| Compound | Case | Functional | Remark | Initial-state Ga 1s binding-energy shift (relative to its element's mean in the defect-free film) [eV] | Initial-state Ga 1s binding-energy shift (relative to the same atom without the defect) [eV] |
|---|---|---|---|---|---|
| amorphous InGaZnO₄ | Ga atom (with a share of the trapped electrons; neighbours O at 1.87, 1.88 and 1.98 Å; nearest metal Ga at 2.53 Å; 1.46 Å from the defect) at an O vacancy (charge 0; the missing O was bonded to 2 Ga and 1 Zn; nearest metals Ga at 1.4 Å, Ga at 1.5 Å, Zn at 2.8 Å, In at 2.9 Å and In at 3.4 Å) | DFT-r2SCAN | not checked against measurements; a learned potential made the glass; includes a lasting rearrangement of the glass; with the core hole its sign may differ | 0.04 | -0.13 |